r2SCAN + spin-orbit coupling + a Boltzmann size-effect model run on Lu₂Ni₂Al [Immm, no. 71], single-crystalline, specularity parameter p = 0, average over crystal orientations (remark: not checked against measurements; its bulk resistivity comes from a calculation that missed its lab check) finished: electrical resistivity as a 5 nm thin film at 295 K = 45.4 μΩ-cm, electrical resistivity as a 10 nm thin film at 295 K = 36.0 μΩ-cm, electrical resistivity as a 20 nm thin film at 295 K = 31.1 μΩ-cm, electrical resistivity as a 50 nm thin film at 295 K = 28.3 μΩ-cm
PBEsol + a Boltzmann size-effect model run on TaIr [Pmma], (011) top surface, current along [01-1], single crystal with fully diffuse surfaces (remark: not checked against measurements; its bulk resistivity comes from a calculation that missed its lab check; the lattice has imaginary phonons at 295 K in one or more functionals) finished: electrical resistivity as a 5 nm thin film at 295 K = 37.0 μΩ-cm, electrical resistivity as a 10 nm thin film at 295 K = 31.1 μΩ-cm, electrical resistivity as a 20 nm thin film at 295 K = 28.2 μΩ-cm
r2SCAN + spin-orbit coupling + a Boltzmann size-effect model run on tetragonal WB, single-crystalline, specularity parameter p = 0, average over crystal orientations (remark: not checked against measurements; its bulk resistivity comes from a calculation that missed its lab check) finished: electrical resistivity as a 5 nm thin film at 295 K = 27.7 μΩ-cm, electrical resistivity as a 10 nm thin film at 295 K = 22.1 μΩ-cm, electrical resistivity as a 20 nm thin film at 295 K = 19.2 μΩ-cm, electrical resistivity as a 50 nm thin film at 295 K = 17.6 μΩ-cm
r2SCAN + a Boltzmann size-effect model run on Ta₃B₄ [Immm, no. 71], (111) single crystal, transport along [1-10], fully diffuse surface scattering (p = 0) (remark: not checked against measurements; its bulk resistivity comes from a calculation that missed its lab check) finished: electrical resistivity as a 5 nm thin film at 295 K = 16.5 μΩ-cm, electrical resistivity as a 10 nm thin film at 295 K = 12.8 μΩ-cm, electrical resistivity as a 20 nm thin film at 295 K = 10.8 μΩ-cm